Relaxed structures from a DFT study of interstitial H near the interface of HfO2 on GaN(0001)

They can include metastable forms and reference structures, such as a clean host or a free molecule. Learned potentials proposed many of the starting structures, and made any amorphous part.

A periodic cell (Ga75H5Hf36N75O73, charge +1), relaxed in r2SCAN:
264
Lattice="11.4785 0 0 -0.4415 11.47 0 0.3635 -0.1144 23.3649" pbc="T T T"
N 6.723 0.411 0.073
N 8.951 2.593 0.052
N 5.786 3.364 0.061
N 2.568 3.965 0.108
N 10.983 4.716 0.123
N 4.898 6.368 0.113
N 1.837 7.015 0.134
N 10.254 7.866 0.101
N 1.002 10.242 0.107
N 0.573 1.578 0.16
N 7.006 8.628 0.209
N 4.169 9.335 0.215
N 8.016 5.63 0.262
N 9.332 10.915 0.324
N 3.675 0.964 0.357
Ga 4.377 4.555 0.712
Ga 0.561 8.421 0.701
Ga 8.821 9.068 0.727
Ga 8.488 0.836 0.769
Ga 10.733 2.903 0.792
Ga 7.557 3.779 0.765
Ga 1.263 5.253 0.792
Ga 9.843 6.097 0.816
Ga 5.848 10.074 0.842
Ga 2.801 10.583 0.762
Ga 5.398 1.614 0.863
Ga 2.25 2.186 0.881
Ga 6.638 6.85 0.939
Ga 3.556 7.589 0.885
Ga -0.335 11.374 0.976
N 8.475 0.751 2.74
N 7.584 3.805 2.74
N 4.454 4.56 2.709
N 0.518 8.38 2.704
N 8.889 9.122 2.727
N 5.386 1.529 2.795
N 2.276 2.24 2.816
N 10.684 2.99 2.771
N 1.363 5.304 2.756
N 9.786 6.088 2.774
N 6.673 6.843 2.846
N 3.584 7.606 2.812
N 5.833 9.964 2.796
N 2.734 10.653 2.754
N -0.369 11.4 2.874
Ga 6.72 0.263 3.419
Ga 3.617 0.964 3.396
Ga 0.511 1.733 3.444
Ga 8.908 2.523 3.393
Ga 5.808 3.322 3.382
Ga 2.705 4.041 3.383
Ga 11.091 4.786 3.401
Ga 8.028 5.576 3.421
Ga 4.895 6.32 3.418
Ga 1.802 7.093 3.389
Ga 10.23 7.88 3.378
Ga 7.137 8.653 3.408
Ga 4.063 9.405 3.395
Ga 0.987 10.125 3.418
Ga 9.314 10.901 3.403
N 5.821 3.295 5.34
N 2.722 4.042 5.343
N 6.712 0.227 5.364
N 3.613 0.971 5.35
N 0.51 1.738 5.386
N 8.905 2.513 5.362
N 11.102 4.799 5.375
N 8.022 5.581 5.381
N 4.917 6.341 5.369
N 1.818 7.1 5.355
N 10.22 7.867 5.36
N 7.139 8.636 5.371
N 4.054 9.391 5.355
N 0.959 10.137 5.378
N 9.331 10.91 5.364
Ga 8.469 0.725 6.003
Ga 5.382 1.499 5.959
Ga 2.287 2.25 5.965
Ga 10.669 3.012 6.003
Ga 7.586 3.792 5.988
Ga 4.489 4.554 5.971
Ga 1.402 5.314 5.977
Ga 9.789 6.087 6.005
Ga 6.684 6.858 5.999
Ga 3.586 7.617 5.984
Ga 0.497 8.362 6.016
Ga 8.899 9.136 6.019
Ga 5.813 9.911 5.989
Ga 2.728 10.658 5.986
Ga 11.103 11.416 5.986
N 5.394 1.484 7.903
N 2.291 2.247 7.914
N 4.509 4.552 7.916
N 1.424 5.31 7.944
N 5.803 9.906 7.943
N 2.715 10.655 7.938
N 11.101 11.425 7.945
N 8.473 0.715 7.962
N 10.685 3.004 7.977
N 7.601 3.795 7.952
N 9.795 6.067 7.999
N 6.678 6.864 7.973
N 3.575 7.616 7.951
N 0.477 8.353 7.991
N 8.899 9.139 7.993
Ga 3.629 0.977 8.521
Ga 5.823 3.261 8.528
Ga 2.76 4.017 8.529
Ga 11.149 4.79 8.539
Ga 6.698 0.209 8.579
Ga 0.55 1.717 8.579
Ga 8.904 2.495 8.571
Ga 8.005 5.588 8.583
Ga 4.892 6.338 8.564
Ga 1.821 7.097 8.598
Ga 10.19 7.852 8.648
Ga 7.12 8.661 8.618
Ga 4.046 9.396 8.585
Ga 0.943 10.156 8.563
Ga 9.357 10.925 8.629
N 3.656 0.973 10.444
N 6.709 0.204 10.529
N 8.908 2.498 10.547
N 5.846 3.243 10.456
N 2.838 3.978 10.468
N 11.337 4.678 10.541
N 4.801 6.339 10.533
N 4.028 9.403 10.544
N 0.927 10.158 10.504
N 0.589 1.719 10.557
N 7.89 5.614 10.556
N 1.774 7.091 10.594
N 7.097 8.693 10.58
N 9.376 10.972 10.605
N 10.147 7.89 10.652
H 10.748 5.444 10.848
Ga 5.396 1.485 11.148
Ga 2.392 2.225 11.123
Ga 10.694 2.942 11.082
Ga 7.559 3.773 11.083
Ga 4.567 4.5 11.137
Ga 6.508 6.941 11.108
Ga 2.703 10.698 11.082
Ga 8.429 0.702 11.191
Ga 1.627 5.241 11.154
Ga 3.53 7.665 11.195
Ga 0.464 8.425 11.157
Ga 11.598 -0.044 11.27
Ga 8.824 9.276 11.342
Ga 5.749 9.963 11.281
Ga 9.199 6.532 11.542
O 5.358 1.305 12.948
O 10.612 2.817 12.933
O 7.556 3.68 12.94
H 8.823 9.227 12.895
O 2.507 10.997 12.864
O 2.525 2.332 13.002
O 4.879 4.276 12.96
O 2.145 5.257 12.963
O 6.357 6.954 12.952
O 0.595 8.602 13.019
O 0.336 0.074 13.134
O 8.309 0.634 13.113
O 3.364 7.88 13.075
O 5.628 9.956 13.133
O 8.969 6.22 13.259
Hf 1.54 7.024 13.902
Hf 0.725 1.937 13.989
Hf 8.843 2.475 13.96
Hf 6.559 5.178 14.087
Hf 3.922 0.828 14.151
Hf 5.106 8.083 14.194
Hf 3.477 4.381 14.405
Hf 1.24 10.184 14.354
O 4.771 6.082 14.642
O 11.418 5.961 14.653
Hf 6.898 11.09 14.667
O 6.809 9.008 14.971
O 8.932 4.113 15.121
O 1.884 0.801 15.164
O 1.544 3.422 15.163
Hf 9.459 6.188 15.184
O 3.099 10.447 15.165
O 10.475 1.836 15.366
O 2.442 5.921 15.426
O 5.573 0.408 15.535
O 4.002 2.532 15.464
O 1.477 8.269 15.482
O 7.775 1.704 15.564
O 6.037 4.12 15.728
O 7.452 6.38 15.653
O -0.141 10.141 15.813
O 8.56 10.698 15.868
O 4.296 8.396 16.137
Hf 0.726 4.912 16.323
O 9.697 7.929 16.31
Hf 10.721 0.165 16.671
Hf 5.995 2.248 16.69
Hf 7.797 8.815 16.672
O 10.04 5.217 16.92
Hf 4.207 10.417 16.858
Hf 2.502 2.206 17.044
Hf 9.361 3.12 16.973
Hf 2.982 7.141 17.011
O 6.254 10.195 17.115
Hf 0.027 8.604 17.234
O 4.635 5.84 17.3
O 2.439 4.35 17.358
Hf 6.648 5.477 17.442
O 11.463 3.477 17.505
O 0.734 6.58 17.496
O 0.87 1.122 17.573
O 7.512 3.483 17.604
O 3.56 0.531 17.702
O 6.82 7.527 17.947
O 2.052 8.913 17.882
O 9.8 1.409 18.054
O 4.442 2.852 18.097
O 10.628 10.214 18.205
O 6.115 0.928 18.334
O 8.192 9.572 18.669
Hf 3.813 4.735 18.816
O 8.458 5.886 18.796
O 4.441 9.839 18.84
Hf 10.436 5.701 18.893
O 3.078 6.735 19.069
O 10.559 7.713 19.135
Hf 11.553 2.247 19.175
Hf 6.385 10.592 19.161
O 2.157 2.707 19.302
O 5.857 4.894 19.273
Hf 4.327 1.183 19.615
O 10.097 3.744 19.554
Hf 7.864 7.616 19.738
Hf 2.874 8.943 19.728
Hf 9.645 10.492 19.953
O 11.412 0.572 20.317
O 8.36 0.184 20.427
O 2.357 10.731 20.365
O 6.426 8.964 20.474
O 5.71 0.085 20.734
O 5.553 2.53 20.681
O 1.376 5.123 20.68
O 1.367 7.919 20.866
O 3.898 4.7 20.971
O 9.043 8.742 20.987
O 10.091 5.91 21.056
O 4.008 7.914 21.125
O 7.942 3.443 21.245
Hf 6.149 4.427 21.18
O 6.89 6.476 21.189
O 2.96 1.507 21.331
O 11.67 2.869 21.259
Hf 10.857 7.862 21.313
O 11.155 9.886 21.267
Hf 2.139 3.354 21.44
Hf 2.633 6.446 21.422
Hf 7.092 1.353 21.496
Hf 1.449 -0.045 21.622
Hf 9.99 3.928 21.628
Hf 5.774 8.038 22.083
H 8.28 5.757 22.637
H 3.998 0.949 22.703
H 9.804 10.793 22.677

A periodic cell (Ga75H5Hf36N75O73, charge -1), relaxed in r2SCAN:
264
Lattice="11.4785 0 0 -0.4415 11.47 0 0.3635 -0.1144 23.3649" pbc="T T T"
N 6.72 0.408 0.066
N 8.951 2.591 0.052
N 5.782 3.355 0.065
N 2.569 3.954 0.116
N 10.987 4.711 0.125
N 4.895 6.357 0.116
N 1.835 7.009 0.131
N 10.251 7.864 0.099
N 0.999 10.239 0.1
N 0.573 1.579 0.162
N 7.002 8.624 0.209
N 4.164 9.331 0.214
N 3.675 0.958 0.349
N 8.016 5.626 0.258
N 9.33 10.913 0.315
Ga 4.375 4.548 0.718
Ga 0.558 8.417 0.694
Ga 8.818 9.065 0.723
Ga 8.487 0.834 0.761
Ga 10.734 2.901 0.794
Ga 7.554 3.776 0.762
Ga 1.266 5.246 0.794
Ga 9.844 6.094 0.81
Ga 5.848 10.071 0.838
Ga 2.797 10.58 0.758
Ga 5.398 1.608 0.864
Ga 2.252 2.179 0.882
Ga 6.636 6.846 0.933
Ga 3.554 7.58 0.884
Ga -0.335 11.371 0.968
N 8.481 0.75 2.731
N 7.591 3.804 2.734
N 4.464 4.557 2.71
N 0.525 8.378 2.694
N 8.894 9.121 2.719
N 2.741 10.652 2.748
N 5.394 1.527 2.794
N 2.285 2.235 2.814
N 10.691 2.987 2.768
N 1.373 5.301 2.753
N 9.793 6.086 2.765
N 6.681 6.84 2.838
N 3.593 7.603 2.807
N 5.839 9.964 2.789
N -0.362 11.398 2.863
Ga 6.729 0.261 3.421
Ga 3.626 0.961 3.401
Ga 0.52 1.729 3.442
Ga 8.914 2.522 3.393
Ga 5.819 3.321 3.388
Ga 2.716 4.038 3.385
Ga 11.098 4.786 3.403
Ga 8.038 5.575 3.422
Ga 4.907 6.319 3.423
Ga 1.81 7.092 3.387
Ga 10.238 7.878 3.377
Ga 7.143 8.65 3.407
Ga 4.07 9.404 3.394
Ga 0.994 10.123 3.415
Ga 9.321 10.9 3.4
N 3.632 0.972 5.349
N 5.843 3.298 5.34
N 2.743 4.04 5.335
N 1.837 7.102 5.34
N 10.234 7.868 5.345
N 4.068 9.391 5.347
N 6.727 0.227 5.36
N 0.529 1.734 5.377
N 8.915 2.514 5.353
N 11.118 4.799 5.365
N 8.041 5.583 5.37
N 4.939 6.342 5.367
N 7.149 8.634 5.36
N 0.974 10.137 5.366
N 9.345 10.915 5.351
Ga 8.486 0.728 6.01
Ga 5.402 1.503 5.967
Ga 2.303 2.251 5.97
Ga 10.683 3.007 5.999
Ga 7.609 3.804 6.007
Ga 4.509 4.556 5.979
Ga 1.422 5.314 5.971
Ga 9.805 6.09 6.021
Ga 6.71 6.856 6.017
Ga 3.604 7.615 5.988
Ga 0.512 8.36 6.016
Ga 8.911 9.139 6.016
Ga 5.828 9.91 5.993
Ga 2.742 10.656 5.99
Ga 11.117 11.413 5.988
N 5.42 1.497 7.904
N 2.314 2.25 7.911
N 10.704 2.988 7.95
N 4.54 4.557 7.914
N 1.459 5.31 7.914
N 3.603 7.617 7.942
N 5.818 9.914 7.937
N 2.738 10.658 7.932
N 11.122 11.418 7.936
N 8.493 0.72 7.96
N 7.637 3.815 7.959
N 9.828 6.074 7.988
N 6.72 6.865 7.976
N 0.503 8.352 7.967
N 8.908 9.151 7.963
Ga 3.654 0.981 8.524
Ga 5.862 3.277 8.541
Ga 2.788 4.024 8.536
Ga 11.178 4.783 8.527
Ga 6.72 0.213 8.584
Ga 0.571 1.71 8.579
Ga 8.927 2.502 8.582
Ga 4.933 6.347 8.577
Ga 1.841 7.095 8.593
Ga 7.144 8.668 8.624
Ga 4.066 9.394 8.59
Ga 0.963 10.146 8.566
Ga 9.376 10.919 8.642
Ga 8.061 5.608 8.673
Ga 10.201 7.869 8.679
N 3.693 0.973 10.441
N 11.455 4.546 10.429
N 6.729 0.214 10.528
N 0.637 1.662 10.549
N 5.9 3.259 10.463
N 2.9 3.978 10.469
N 4.871 6.361 10.525
N 4.051 9.4 10.544
N 0.97 10.141 10.495
N 8.934 2.503 10.555
N 7.992 5.652 10.63
N 1.803 7.08 10.573
N 10.136 7.984 10.595
N 7.107 8.722 10.567
N 9.391 10.986 10.608
H 10.862 5.223 10.959
Ga 5.431 1.508 11.138
Ga 2.421 2.227 11.111
Ga 10.746 2.898 11.058
Ga 7.619 3.831 11.103
Ga 4.621 4.53 11.121
Ga 1.638 5.226 11.133
Ga 6.638 6.946 11.122
Ga 0.434 8.395 11.121
Ga 2.726 10.694 11.071
Ga 8.455 0.704 11.189
Ga 3.559 7.648 11.187
Ga 8.862 9.225 11.317
Ga 5.776 9.962 11.271
Ga 11.183 11.386 11.26
Ga 9.63 6.295 11.848
O 5.362 1.361 12.941
O 10.628 2.776 12.919
O 6.162 7.061 12.919
H 8.789 9.276 12.878
O 2.527 11.008 12.854
O 2.526 2.324 12.994
O 7.539 3.676 12.97
O 4.903 4.362 12.959
O 2.147 5.243 12.957
O 0.596 8.657 12.994
O 0.364 0.053 13.138
O 8.303 0.641 13.12
O 3.273 7.885 13.062
O 5.601 10.02 13.128
O 8.49 6.222 13.461
Hf 1.401 6.984 13.829
Hf 8.844 2.492 13.937
Hf 0.733 1.913 13.981
Hf 6.581 5.312 14.044
Hf 3.938 0.836 14.126
Hf 4.982 8.148 14.179
Hf 1.259 10.163 14.33
Hf 3.497 4.44 14.393
Hf 6.891 11.08 14.643
O 11.324 5.958 14.695
O 4.743 6.136 14.691
O 6.729 9.019 14.974
O 8.99 4.094 15.137
O 3.149 10.405 15.123
O 1.944 0.808 15.165
O 1.524 3.402 15.178
Hf 9.387 6.196 15.219
O 10.485 1.791 15.353
O 4.025 2.564 15.444
O 2.366 5.922 15.393
O 1.42 8.245 15.447
O 5.582 0.425 15.529
O 7.796 1.737 15.592
O 6.081 4.167 15.711
O 7.405 6.471 15.806
O -0.124 10.172 15.807
O 8.528 10.664 15.868
O 4.253 8.395 16.194
Hf 0.67 4.897 16.313
O 9.658 7.959 16.326
Hf 5.986 2.291 16.639
Hf 10.669 0.149 16.653
Hf 7.71 8.748 16.666
Hf 4.203 10.429 16.852
Hf 2.488 2.201 16.982
Hf 9.306 3.104 16.971
O 9.946 5.218 16.969
Hf 2.937 7.116 16.982
O 6.233 10.186 17.131
Hf -0.005 8.604 17.197
O 4.576 5.803 17.302
O 2.384 4.346 17.354
O 11.394 3.485 17.506
Hf 6.596 5.477 17.465
O 0.675 6.564 17.495
O 0.853 1.146 17.552
O 7.476 3.491 17.638
O 3.535 0.529 17.683
O 2.01 8.888 17.874
O 6.729 7.542 18.03
O 9.784 1.391 18.061
O 4.425 2.859 18.073
O 10.621 10.206 18.199
O 6.086 0.93 18.316
O 8.173 9.563 18.668
Hf 3.748 4.714 18.823
O 8.409 5.89 18.842
O 4.415 9.851 18.845
Hf 10.393 5.694 18.899
O 3.035 6.721 19.067
Hf 11.545 2.247 19.158
O 10.508 7.705 19.154
Hf 6.367 10.597 19.158
O 2.158 2.734 19.314
O 5.795 4.905 19.299
Hf 4.325 1.204 19.573
O 10.081 3.737 19.577
Hf 7.847 7.63 19.747
Hf 2.854 8.924 19.701
Hf 9.629 10.493 19.936
O 11.404 0.571 20.3
O 8.344 0.199 20.418
O 2.322 10.7 20.356
O 6.414 8.999 20.506
O 5.691 0.104 20.725
O 5.537 2.544 20.673
O 1.352 5.111 20.686
O 1.343 7.916 20.868
O 3.866 4.697 20.989
O 9.023 8.766 21.006
O 10.072 5.905 21.082
O 3.994 7.903 21.114
Hf 6.123 4.442 21.184
O 6.869 6.487 21.2
O 2.944 1.491 21.321
O 11.658 2.854 21.262
O 7.921 3.451 21.253
Hf 10.832 7.864 21.302
O 11.138 9.889 21.26
Hf 2.124 3.34 21.446
Hf 2.608 6.442 21.412
Hf 7.073 1.363 21.487
Hf 1.438 -0.052 21.605
Hf 9.98 3.922 21.631
Hf 5.754 8.043 22.079
H 8.283 5.75 22.632
H 3.996 0.944 22.695
H 9.802 10.783 22.668

A periodic cell (Ga75H5Hf36N75O73, charge +1), relaxed in r2SCAN:
264
Lattice="11.4785 0 0 -0.4415 11.47 0 0.3635 -0.1144 23.3649" pbc="T T T"
N 6.719 0.414 0.077
N 8.946 2.598 0.068
N 5.78 3.366 0.071
N 2.563 3.972 0.112
N 10.983 4.723 0.143
N 4.895 6.372 0.114
N 1.837 7.022 0.134
N 10.254 7.872 0.096
N 0.995 10.247 0.11
N 0.568 1.581 0.165
N 7.001 8.63 0.197
N 4.167 9.338 0.218
N 8.013 5.629 0.255
N 9.327 10.924 0.317
N 3.671 0.972 0.357
Ga 4.372 4.558 0.703
Ga 0.56 8.424 0.692
Ga 8.815 9.076 0.706
Ga 2.8 10.59 0.748
Ga 8.482 0.842 0.773
Ga 10.731 2.906 0.795
Ga 7.547 3.781 0.77
Ga 1.263 5.262 0.792
Ga 9.836 6.104 0.808
Ga 5.845 10.075 0.829
Ga 5.393 1.618 0.865
Ga 2.245 2.192 0.879
Ga 6.636 6.854 0.928
Ga 3.556 7.597 0.879
Ga -0.342 11.381 0.975
N 8.469 0.757 2.744
N 7.577 3.809 2.747
N 4.448 4.56 2.705
N 0.515 8.385 2.715
N 8.88 9.134 2.712
N 2.731 10.666 2.745
N 5.38 1.533 2.799
N 2.266 2.245 2.818
N 10.676 2.993 2.772
N 1.359 5.314 2.772
N 9.774 6.095 2.765
N 6.672 6.85 2.835
N 3.578 7.612 2.824
N 5.833 9.972 2.787
N -0.379 11.413 2.873
Ga 6.715 0.268 3.419
Ga 3.61 0.973 3.397
Ga 8.902 2.528 3.399
Ga 5.8 3.325 3.385
Ga 2.705 4.041 3.375
Ga 11.072 4.79 3.382
Ga 8.021 5.579 3.418
Ga 4.901 6.315 3.396
Ga 1.798 7.099 3.393
Ga 10.212 7.887 3.355
Ga 7.132 8.66 3.399
Ga 4.064 9.425 3.371
Ga 0.984 10.147 3.398
Ga 9.307 10.907 3.402
Ga 0.502 1.744 3.453
N 5.806 3.301 5.346
N 2.719 4.037 5.34
N 4.934 6.328 5.347
N 10.191 7.875 5.334
N 4.057 9.422 5.334
N 6.706 0.236 5.365
N 3.604 0.98 5.355
N 0.496 1.759 5.399
N 8.898 2.518 5.369
N 11.072 4.801 5.354
N 8.017 5.582 5.376
N 1.816 7.105 5.429
N 7.127 8.64 5.363
N 0.953 10.175 5.358
N 9.324 10.918 5.363
Ga 1.361 5.252 5.928
Ga 3.661 7.642 5.906
Ga 0.439 8.426 5.937
Ga 11.528 -0.03 5.996
Ga 8.463 0.732 6.011
Ga 5.374 1.504 5.966
Ga 2.278 2.25 5.982
Ga 10.65 3.028 6.031
Ga 7.574 3.794 5.992
Ga 4.479 4.558 5.984
Ga 9.777 6.095 6.007
Ga 6.692 6.859 6.002
Ga 8.88 9.147 6.021
Ga 5.817 9.924 5.994
Ga 2.722 10.671 5.988
N 5.379 1.485 7.909
N 2.276 2.265 7.932
N 7.58 3.79 7.947
N 4.478 4.564 7.932
N 1.373 5.294 7.939
N 3.633 7.632 7.902
N 0.461 8.394 7.938
N 5.8 9.905 7.947
N 2.708 10.661 7.94
N 11.534 -0.029 7.954
N 8.466 0.714 7.966
N 10.669 3.044 8.009
N 9.781 6.093 7.979
N 6.674 6.864 7.967
Ga 1.839 7.118 7.968
N 8.893 9.145 7.984
Ga 3.616 0.989 8.537
Ga 5.801 3.264 8.537
Ga 6.69 0.211 8.587
Ga 0.527 1.741 8.599
Ga 8.887 2.494 8.585
Ga 2.732 4.035 8.569
Ga 7.999 5.583 8.586
Ga 4.912 6.333 8.6
Ga 7.12 8.654 8.635
Ga 4.044 9.414 8.597
Ga 0.938 10.179 8.582
Ga 9.348 10.921 8.648
Ga 11.087 4.837 8.658
Ga 10.183 7.868 8.661
H 1.512 6.997 9.931
N 6.688 0.19 10.533
N 3.635 0.981 10.458
N 5.796 3.248 10.463
N 2.75 4.022 10.509
N 7.969 5.576 10.535
N 4.011 9.393 10.548
N 0.916 10.178 10.519
N 0.554 1.753 10.57
N 8.879 2.469 10.553
N 4.857 6.344 10.564
N 10.169 7.869 10.621
N 7.097 8.669 10.586
N 9.365 10.925 10.614
N 11.1 4.841 10.675
N 1.732 7.085 10.919
Ga 2.364 2.231 11.138
Ga 10.652 3.005 11.084
Ga 7.535 3.769 11.054
Ga 6.658 6.884 11.149
Ga 2.695 10.7 11.101
Ga 8.426 0.66 11.184
Ga 5.385 1.481 11.162
Ga 4.517 4.515 11.158
Ga 3.586 7.651 11.238
Ga 11.56 -0.017 11.278
Ga 1.442 5.161 11.294
Ga 9.681 6.104 11.323
Ga 0.378 8.503 11.251
Ga 5.757 9.934 11.28
Ga 8.844 9.155 11.356
O 10.595 2.806 12.936
O 7.511 3.661 12.914
H 8.841 9.233 12.905
O 2.497 10.993 12.88
O 5.356 1.278 12.961
O 2.501 2.332 13.019
O 4.82 4.238 12.977
O 2.099 5.218 13.044
O 6.402 6.894 12.983
O 0.322 0.089 13.142
O 8.299 0.613 13.103
O 9.218 6.221 13.091
O 3.386 7.869 13.104
O 0.569 8.642 13.09
O 5.626 9.921 13.133
Hf 8.813 2.468 13.921
Hf 1.546 7.045 13.924
Hf 0.703 1.944 14.002
Hf 6.503 5.108 14.097
Hf 3.91 0.824 14.164
Hf 5.148 8.045 14.209
Hf 3.437 4.37 14.445
Hf 1.222 10.207 14.387
O 4.743 6.056 14.646
O 11.444 5.975 14.68
Hf 6.886 11.089 14.651
Hf 9.439 6.196 15.035
O 6.826 9.009 14.975
O 8.887 4.123 15.058
O 1.861 0.803 15.176
O 1.511 3.411 15.214
O 3.083 10.459 15.19
O 10.45 1.867 15.381
O 5.567 0.396 15.543
O 7.747 1.707 15.53
O 3.984 2.513 15.478
O 2.432 5.94 15.461
O 1.467 8.277 15.513
O 7.437 6.344 15.592
O 5.989 4.102 15.76
O 11.316 10.156 15.833
O 8.551 10.728 15.872
O 4.299 8.398 16.134
O 9.695 7.939 16.246
Hf 0.707 4.944 16.334
Hf 10.704 0.187 16.687
Hf 5.994 2.228 16.704
Hf 7.832 8.839 16.665
O 9.991 5.248 16.847
Hf 9.354 3.147 16.917
Hf 4.207 10.414 16.866
Hf 2.98 7.162 17.028
Hf 2.51 2.208 17.06
O 6.253 10.183 17.126
Hf -0.011 8.595 17.221
O 4.645 5.87 17.317
O 2.443 4.343 17.358
Hf 6.668 5.478 17.426
O 0.707 6.584 17.536
O 0.834 1.198 17.566
O 7.515 3.465 17.578
O 11.394 3.601 17.612
O 3.541 0.515 17.723
O 6.881 7.517 17.921
O 2.034 8.911 17.896
O 9.786 1.445 18.048
O 4.424 2.832 18.116
O 10.633 10.221 18.214
O 6.103 0.913 18.341
O 8.206 9.578 18.67
Hf 3.826 4.736 18.804
O 8.429 5.818 18.793
O 4.436 9.828 18.846
Hf 10.408 5.636 18.854
O 3.07 6.73 19.087
O 10.431 7.672 19.12
Hf 11.516 2.268 19.199
Hf 6.388 10.573 19.162
O 2.121 2.726 19.325
O 5.866 4.861 19.254
Hf 4.317 1.151 19.633
O 10.053 3.733 19.622
Hf 7.925 7.595 19.716
Hf 2.858 8.953 19.734
Hf 9.643 10.491 19.964
O 11.397 0.579 20.332
O 8.357 0.18 20.429
O 6.448 8.929 20.442
O 2.362 10.751 20.363
O 5.71 0.062 20.742
O 5.542 2.512 20.693
O 1.346 5.134 20.715
O 1.35 7.914 20.849
O 3.892 4.707 20.96
O 9.04 8.756 21.012
O 10.056 5.913 21.06
O 4 7.935 21.135
Hf 6.148 4.416 21.162
O 6.898 6.463 21.174
O 11.172 9.875 21.247
O 2.952 1.508 21.34
O 11.657 2.873 21.287
O 7.926 3.426 21.263
Hf 10.842 7.844 21.299
Hf 2.125 3.358 21.429
Hf 2.631 6.446 21.406
Hf 7.087 1.345 21.496
Hf 1.439 -0.039 21.621
Hf 9.972 3.938 21.656
Hf 5.786 8.025 22.052
H 8.267 5.755 22.629
H 3.991 0.966 22.703
H 9.796 10.814 22.67
